Calculated properties

With optB88-vdW, we obtain for Hf2GeN (P63/mmc) a lowest optical phonon at the zone centre (negative if imaginary) of 64.63 cm⁻¹.
With PET-OMat-S (machine-learned potential), we obtain for NbV3Pd8 (No. 12) a lowest optical phonon at the zone centre (negative if imaginary) of 98.38 cm⁻¹.
With PET-OMat-S (machine-learned potential), we obtain for Ta2NbMo3 (No. 123) a lowest optical phonon at the zone centre (negative if imaginary) of 66.63 cm⁻¹.
With sX-LDA, we obtain for wurtzite cadmium telluride a lowest optical phonon at the zone centre (negative if imaginary) of 29.65 cm⁻¹.
With DFT-LDA, we obtain for AgRhPdZn (F-43m) a lowest optical phonon at the zone centre (negative if imaginary) of 152.4 cm⁻¹.
With HSE06 hybrid DFT, we obtain for C49 zirconium disilicide (at a pressure of 3 GPa) a lowest optical phonon at the zone centre (negative if imaginary) of 164.6 cm⁻¹.
Calculations on SrPbTeO6 (P312) (+3% shear strain between [0001] and [11-20]) with r2SCAN meta-GGA yield a lowest optical phonon at the zone centre (negative if imaginary) of 88.17 cm⁻¹, a mean electronic relative permittivity of 3.625 and a long-wavelength refractive index (mean over directions) of 1.904.
With HSE06 hybrid DFT, we obtain for Nb2Pt (No. 140) (biaxial ε∥ = -0.8%, (001) plane) a lowest optical phonon at the zone centre (negative if imaginary) of 99.07 cm⁻¹.
Calculations on SrRhSi (P4/nmm) with SevenNet-0 (machine-learned potential) (remark: doubtful: it relaxed to a cell whose proportions differ from the given one's by over 8%) yield a lowest optical phonon at the zone centre (negative if imaginary) of 80.37 cm⁻¹.
With GGA-PBEsol, we obtain for ZrNbF6 (No. 225) (remark: doubtful: the cells may be in different spin or electronic states, so their differences needn't come from the stated change) a lowest optical phonon at the zone centre (negative if imaginary) of 81.69 cm⁻¹.
Calculations on Cs3K2AgSb2 (No. 166) (-4.5% biaxial strain parallel to (0001), zero out-of-plane strain) with HSE06 hybrid DFT yield a lowest optical phonon at the zone centre (negative if imaginary) of 42.10 cm⁻¹.
Calculations on ScZrGa (I4mm) (on the lattice of ScZrAl) with HSE06 hybrid DFT yield a lowest optical phonon at the zone centre (negative if imaginary) of 146.4 cm⁻¹.
With HSEsol, we obtain for W2Re (No. 65) a lowest optical phonon at the zone centre (negative if imaginary) of 73.47 cm⁻¹.
With GGA-PBEsol, we obtain for alpha-bismuth ferrite a lowest optical phonon at the zone centre (negative if imaginary) of 89.71 cm⁻¹.
Calculations on Ir2Zn3 (No. 164) with HSE06 hybrid DFT yield a lowest optical phonon at the zone centre (negative if imaginary) of 90.91 cm⁻¹.
With PET-OMat-S (machine-learned potential), we obtain for Ta3In (No. 223) a lowest optical phonon at the zone centre (negative if imaginary) of 66.09 cm⁻¹.
Calculations on LiSn2I5 (No. 5) with DFT-LDA yield a lowest optical phonon at the zone centre (negative if imaginary) of 19.31 cm⁻¹.
Calculations on CaCdCu4O6 (Pmm2) with r2SCAN meta-GGA yield a lowest optical phonon at the zone centre (negative if imaginary) of 77.92 cm⁻¹.
With GGA-PBEsol, we obtain for GaAl3As2Sb2 (No. 156) a lowest optical phonon at the zone centre (negative if imaginary) of 41.22 cm⁻¹.
With GGA-PBEsol, we obtain for PbSnS2 (R-3m) (+0.5% biaxial strain in the (0001) plane) a lowest optical phonon at the zone centre (negative if imaginary) of 38.98 cm⁻¹.
With r2SCAN meta-GGA, we obtain for GaAlP2 (No. 115) (at a pressure of 6 GPa) a lowest optical phonon at the zone centre (negative if imaginary) of 116.2 cm⁻¹, a mean lattice thermal conductivity at 300 K of 64.12 W/(m K), a lattice thermal conductivity across the c axis at 300 K of 68.24 W/(m K), a lattice thermal conductivity along the c axis at 300 K of 55.88 W/(m K) and a mean lattice thermal conductivity at 300 K with a single isotope of each element of 65.83 W/(m K).
With HSE06 hybrid DFT, we obtain for Ti2InB6 (R-3m) a lowest optical phonon at the zone centre (negative if imaginary) of 169.3 cm⁻¹.
With GGA-PBEsol, we obtain for sodium zirconate (No. 15) a lowest optical phonon at the zone centre (negative if imaginary) of 114.4 cm⁻¹, a mean electronic relative permittivity of 3.070 and a long-wavelength refractive index (mean over directions) of 1.752. Experiment gives it a refractive index of 1.72 (at 589 nm, least principal value).
With GGA-PBEsol, we obtain for TaRhNi2 (No. 139) a lowest optical phonon at the zone centre (negative if imaginary) of 143.7 cm⁻¹.